First-principles data

* monoclinic HfZn7PO4N5 (space group Cc, monoclinic): HSE06 hybrid DFT ΔHf -1.03 eV atom⁻¹
* cubic Zn2Co6N (space group Fm-3m, cubic): r2SCAN meta-GGA ΔHf 0.04 eV atom⁻¹